Calculated properties

formula	space group	theory	remark	result	experimental value
rock-salt tin monoselenide	Fm-3m, no. 225	WC	-	shear modulus (Hill average) 31.50 GPa; Young's modulus (Hill average) 79.42 GPa; elastic constant C11 145.2 GPa; elastic constant C12 10.38 GPa; elastic constant C44 17.87 GPa; Poisson's ratio (Hill average) 0.261	SnSe (Pnma): Poisson's ratio = 0.37 (ultrasonic pulse echo); SnSe (α, Pnma): shear modulus = 16 GPa, Young's modulus = 39 GPa
face-centered cubic gold	-	SevenNet-l3i5 (machine-learned potential)	-	shear modulus (Hill average) 9.85 GPa; Young's modulus (Hill average) 28.88 GPa; Poisson's ratio (Hill average) 0.465; longitudinal speed of sound in a polycrystal 2.905 km/s; transverse speed of sound in a polycrystal 0.739 km/s; elastic Debye temperature 95.61 K	shear modulus = 27.9 GPa (fcc), Young's modulus = 79 GPa (fcc), Poisson's ratio = 0.42 (hard drawn), longitudinal speed of sound = 3240 m/s (293 K, hard-drawn), transverse speed of sound = 1.2 km/s (approximate), Debye temperature = 165 K (fcc)
TiNi<sub>3</sub>GeSi<sub>3</sub>	Pm, no. 6	PET-OMat-S (machine-learned potential)	doubtful: it relaxed to a cell whose proportions differ from the given one's by over 8%	shear modulus (Hill average) 30.17 GPa; Young's modulus (Hill average) 84.00 GPa	-
ScAl<sub>2</sub>B<sub>5</sub>P<sub>8</sub>	Cm, no. 8	PET-OMAD-S (machine-learned potential)	-	shear modulus (Hill average) 59.24 GPa; Young's modulus (Hill average) 148.4 GPa; Poisson's ratio (Hill average) 0.253; longitudinal speed of sound in a polycrystal 7.915 km/s; transverse speed of sound in a polycrystal 4.553 km/s; elastic Debye temperature 616.5 K	-
Nb<sub>3</sub>MoSi<sub>4</sub>	Pm, no. 6	MACE-MPA-0 (machine-learned potential)	-	shear modulus (Hill average) 80.56 GPa; Young's modulus (Hill average) 212.2 GPa	-
Li<sub>2</sub>VNbO<sub>6</sub>	R3, no. 146	PET-OMAD-S (machine-learned potential)	-	shear modulus (Hill average) 51.29 GPa; Young's modulus (Hill average) 132.6 GPa; elastic constant C11 193.8 GPa; elastic constant C12 56.66 GPa; elastic constant C13 63.92 GPa; elastic constant C33 205.0 GPa	-
rhombohedral bismuth(III) selenide	-	PET-OMat-S+D3(BJ) (machine-learned potential)	-	shear modulus (Hill average) 19.47 GPa; Young's modulus (Hill average) 49.99 GPa; elastic constant C11 77.44 GPa; elastic constant C12 24.49 GPa; elastic constant C13 25.61 GPa; elastic constant C33 48.51 GPa	Bi2Se3 (rhombohedral, R-3m): Young's modulus = 58.6 GPa (298 K, 360 nm polycrystalline (001)-oriented film on sapphire, nanoindentation)
Ni<sub>5</sub>CuAl<sub>6</sub>	Cmmm, no. 65	EAM (force field)	-	shear modulus (Hill average) 20.31 GPa; Young's modulus (Hill average) 56.12 GPa; Poisson's ratio (Hill average) 0.382; longitudinal speed of sound in a polycrystal 4.452 km/s; transverse speed of sound in a polycrystal 1.946 km/s; elastic Debye temperature 275.5 K	-